With r2SCAN, we obtain for the C–O complex (C_Ge–Oᵢ) in Ge (at the measured lattice, charge 0, Cs symmetry) a mean bond length d_O–Ge from the defect O to its 2 nearest Ge atoms (64-atom host supercell, 1×1×1 k-mesh) of 1.770 Å, a mean bond length d_C–Ge from the defect C to its 4 nearest Ge atoms (64-atom host supercell, 1×1×1 k-mesh) of 2.085 Å and a total magnetic moment (spin contribution) of 0 Bohr magnetons.